Calculated properties

compound	space group	method	remark	ω_max(Γ) [1/cm]
Cu-Ir-Ga compound Cu2IrGa	P4/mmm	DFT (r2SCAN)	without LO-TO splitting	236